{"compound": "an O vacancy near the interface of amorphous Y2O3 on amorphous SiO2", "system": "3.0 Å into the amorphous SiO2 from interface 1, at a site bonded to 2 Si", "method": "r²SCAN", "remark": "one site in one model; shallow levels aren't counted; a nearby site is lower; a lower state of another sort isn't counted; includes a wider rearrangement of the stack", "most stable defect charge state with the Fermi energy at the amorphous Y2O3 valence-band edge [e]": 2, "stable charge state at the CBM of amorphous Y2O3 [e]": 0.00}